Cl6KTlU (No. 163)
functional: r2SCAN+U shifted to the HSE06 gap
ordinary index no at 589 nm (E ⊥ c): 1.73
refractive index along the c axis at 589 nm: 1.71

KTl3F6 (P21/c)
functional: r2SCAN shifted to the HSE06 gap
real part of the refractive index for E ∥ b at 589 nm: 1.74
refractive index (589 nm, nearly ⊥ ab plane): 1.74
index of refraction at 589 nm along a principal axis tilted 10° from a: 1.75

AlH5C6OCl2 (No. 2)
functional: r2SCAN+rVV10 shifted to the HSE06 gap
index of refraction at 589 nm along a principal axis tilted 22° from a: 1.59
refractive index for 589 nm light polarised at an angle of 35° to the b-axis: 1.81
refractive index for 589 nm light polarised at an angle of 60° to the b-axis: 1.83

Cl4FeTl (No. 11)
functional: r2SCAN+U+rVV10 shifted to the HSE06 gap
refractive index for 589 nm light polarised at an angle of 11° to the b-axis: 1.95
refractive index at 589 nm at 39° to the c axis: 1.96
index of refraction at 589 nm along a principal axis tilted 47° from a: 2.02

C17H15BrO3 (No. 2)
functional: r2SCAN+rVV10 shifted to the HSE06 gap
refractive index at 589 nm at 34° to the c axis: 1.75
index of refraction at 589 nm along a principal axis tilted 45° from a: 1.95
refractive index n for 589 nm light polarised nearly perpendicular to (010): 2.45

Ac3CeK3O8 (No. 166)
functional: r2SCAN shifted to the HSE06 gap with spin–orbit coupling
ordinary index no at 589 nm (E ⊥ c): 1.86
refractive index along the c axis at 589 nm: 1.73

Mo2O8Zr (No. 164)
functional: r2SCAN shifted to the HSE06 gap
ordinary index no at 589 nm (E ⊥ c): 2.01
refractive index along the c axis at 589 nm: 2.07

Bi2O5Ti (No. 15)
functional: r2SCAN shifted to the HSE06 gap with spin–orbit coupling
real part of the refractive index for E ∥ b at 589 nm: 2.34
n(589 nm, E ⊥ ab): 2.35
n (E ∥ a, λ = 589 nm): 2.38